DFT results

PtSe₂ monolayer supported on Sb (0001)
functional: r2SCAN+rVV10
unrelaxed work of separation: 0.282 J/m²
spacing: 3.228 Å
work function of the contact: 4.151 eV
change of vacuum level on adding the sheet: 0.385 eV

Cr₃Ge deposited on AlGaSb₂ (110)
functional: r²SCAN
interface energy: 1.56 J/m²

wurtz-stannite Cu₂MgSiSe₄ (010)/tetragonal Sr₂TiO₄ (110)
functional: r2SCAN+rVV10 with HSE06 band edges
valence offset (film less substrate): 1.56 eV
conduction offset (film less substrate): 0.14 eV

monolayer ZrS3 on TiN(100)
functional: r2SCAN+rVV10 with HSE06 band edges
remark: the sheet didn't stay whole; this method failed a lab check: a barrier's change between two contacts, against spectra
electron barrier: 0.525 eV
hole barrier: 1.499 eV

Ti₅Si₃(0001)/Si(111) contact with Sn dopant atoms on interfacial Si sites, 1.95×10¹⁴ per cm²
functional: r²SCAN
remark: another sort of site lies lower; a lone dopant may differ; an idealized interface; this method failed its lab check
electron barrier: 0.39 eV
hole barrier: 0.39 eV

TiZn3 on 6H-SiC(0001)
functional: r²SCAN
interface energy: 1.41 J/m²

WB2 on α-Ga2O3(0001)
functional: r2SCAN with HSE06 band edges
remark: this method failed its lab check
electron barrier: 0.36 eV
hole barrier: 4.26 eV

film of Fe (110) on LaAlO₃ (101̄4)
functional: r2SCAN+rVV10 with HSE06 band edges
electron barrier: 1.33 eV

hexagonal WN (0001) grown on hexagonal CdSe (101̄0)
functional: r2SCAN+rVV10
shortest distance across: 2.55 Å
interface dipole: 0.41 eV

orthorhombic PdF₄ (110)/hexagonal InGaO₃ (0001)
functional: r2SCAN+rVV10 with HSE06 band edges
valence offset (film less substrate): -1.01 eV
conduction offset (film less substrate): -1.36 eV

film of Rh (111) on WO₃ (001)
functional: r2SCAN+rVV10 with HSE06 band edges
electron barrier: 0.35 eV

tetragonal ZnSnAs₂ (110)/tetragonal CdGeAs₂ (110)
functional: r2SCAN+rVV10
remark: not checked against measurements
valence offset (film less substrate): 0.07 eV
conduction offset (film less substrate): 0.23 eV

cubic Ir (111) grown on orthorhombic Sr₂Ge (010)
functional: r2SCAN+rVV10
remark: this method failed a lab check: work of separation
work of separation: 2.83 J/m²

monoclinic As₂Te₃ (001) grown on trigonal La₂O₃ (011̄1)
functional: r2SCAN+rVV10
work of separation: 0.49 J/m²
shortest distance across: 3.00 Å
interface dipole: 0.62 eV

Zr2Si on AlN(000-1)
functional: r²SCAN
interface energy: 1.90 J/m²

orthorhombic CoGe₂ (201) grown on D0a Cu₃Al (021)
functional: r2SCAN+rVV10
work of separation: 2.42 J/m²
shortest distance across: 2.32 Å
contact potential: 0.04 eV

interface of ZnTe with In₀.₁₂₅Al₀.₁₂₅Ga₀.₇₅Sb grown on Al₀.₇₅Ga₀.₂₅Sb(110)
functional: HSE06+SOC
remark: this method failed a lab check: barrier for electrons
electron barrier from the first layer into the second: -0.518 eV

face-centered cubic Pd (111) grown on trigonal BaSb₂O₆ (101̄1)
functional: r2SCAN+rVV10
remark: this method failed a lab check: work of separation
work of separation: 1.28 J/m²

film of Pt (111) on brookite-type TiO₂ (110)
functional: r2SCAN+rVV10
remark: this method failed a lab check: a work of adhesion's change between two substrates
work of separation: 0.82 J/m²
work of adhesion (at most twice the metal's surface energy): 0.82 J/m²
contact angle: 128 degrees

film of Ru (0001) on NaCl (110)
functional: r2SCAN+rVV10
remark: this method failed a lab check: a work of adhesion's change between two substrates
work of separation: 0.65 J/m²
work of adhesion (at most twice the metal's surface energy): 0.65 J/m²
contact angle: 143 degrees

interface of Bi0.5La0.5GaO3 with Ca0.5Sr0.5TiO3 grown on Bi0.5La0.5GaO3(001)
functional: a dielectric-dependent hybrid+SOC
hole barrier from the first layer into the second: 0.432 eV
theoretical first layer's gap: 4.082 eV
theoretical second layer's gap: 3.629 eV

I4/mcm CuAl2(110) on Fd-3m C(100)
functional: r2SCAN+rVV10 with HSE06 band edges
remark: this method failed a lab check: a barrier's change between two metals on one substrate
electron barrier: 4.53 eV
hole barrier: 0.77 eV

rutile-type RuO₂ (100) on bixbyite Dy₂O₃ (110)
functional: r2SCAN+rVV10 with HSE06 band edges
remark: this method failed a lab check: a barrier's change between two metals on one substrate; 4f levels left out
electron barrier: 2.84 eV
hole barrier: 2.65 eV

hexagonal AuSn (0001) grown on trigonal Sb₂Te (0001)
functional: r2SCAN+rVV10
work of separation: 1.32 J/m²
shortest distance across: 2.87 Å
contact potential: 0.33 eV